DFT results

AgCuTiTe3(20-1) [C2/m, #12] (Te termination above Te and TiTe) was studied in r2SCAN+rVV10, where its calculated gap at face equals 0.14 eV. Oxygen-site fluorine (F_O) in akimotoite (magnesium metasilicate) [R-3, #148] was studied in r2SCAN with HSE06 band edges, where its transition level above valence band (+1/-1) equals 6.87 eV and its transition level below conduction band (+1/-1) equals 1.26 eV. Within DFT (r2SCAN), a dilute Ca solute in Heusler Co2MnSi [Fm-3m] (remark: it replaces Mn; with a chemical potential of -1.0 eV for the replaced atom) is found to have a heat of solution from its element of 2.10 eV. TiVO4(010) [P21/c, #14] (2 O termination above TiV, from the bulk band edges) was studied in r2SCAN+U, where its ionization energy equals 6.84 eV.